First-principles data

Calculations on cupric molybdate [C2/c] with TPSS yield a largest atomic spin magnetic moment of 0.607 Bohr magnetons.
With DSH, we obtain for CdH12TeO9 [R3] (at 4.5 GPa) a theoretical minimum vertical band gap of 7.785 eV.
With HISS, we obtain for Al9NiRu2Ti4 [P4mm] (+3% strain along the [001] axis, no transverse cell relaxation) a theoretical electronic band gap of 0.00 eV.
With r2SCAN, we obtain for Sn2PdCa [Pnma] a heat of formation of -0.64 eV per atom.